gaseous Ti(MeCp)Et3 / PBE0-D3(BJ) / shortest Ti-C bond in the coordination sphere of the central atom 2.085 Å / d_max(Ti-C), center to ligand 2.384 Å / central Ti atomic charge from intrinsic atomic orbitals 1.34 e / q(Ti) of the central atom from Bader analysis 1.88 e
gas-phase reaction TeH(OEt) → Te + EtOH / transition-state theory on r2SCAN-D4//PBE0-D3(BJ) (remark: not checked against measurements; the products need a change of spin) / log10 of the HPL rate constant k∞ in s⁻¹ at 200 °C -3.4 / log10 of the HPL rate constant k∞ in s⁻¹ at 300 °C -0.5 / log10 of the HPL rate constant k∞ in s⁻¹ at 400 °C 1.5